Hf3FeNi12 in P4/mmm; r2SCAN; Fe-projected spin moment magnitude from a calculation with spin-orbit coupling 3.32 μ_B
Zr-Cu-In compound Zr4Cu2In5 in P2/m; r2SCAN; real part of the dielectric function at 633 nm 2.5; imaginary permittivity ε″ at 633 nm 24
barium scandium oxide (Ba5Sc6O14) in Cmc21; HSE06; calculated bandgap energy 5.06 eV
scandium copper germanide (Sc2Cu2Ge3) in Cmcm; r2SCAN; absorption cross section per particle volume (C_abs/V) for a small sphere immersed in water, 400 to 700 nm 11 μm²/μm³; absorption cross section per particle volume (C_abs/V) for a small sphere immersed in water, 700 to 1350 nm 4.8 μm²/μm³
barium plutonium oxide (Ba3Pu4O12) in Im-3; r2SCAN; formation energy -3.23 eV atom⁻¹
sodium scandium hafnium selenide (Na2Sc2HfSe6) in C2/m; r2SCAN+rVV10; closest Hf–Se contact distance 2.67 Å; closest Sc–Se contact distance 2.71 Å; closest Na–Se contact distance 2.95 Å
Ca3AgIn3Sn2 in P-62m; r2SCAN; width of the hyperbolic frequency range 0.00 eV; mean imaginary part of the interband dielectric function from 800 to 2500 nm 30
Pr-Pd-Hg compound PrPdHg in P-62m; r2SCAN; lightness (L*) 76; color coordinate a* 1; CIELAB b* 5; CIELAB chroma C* 5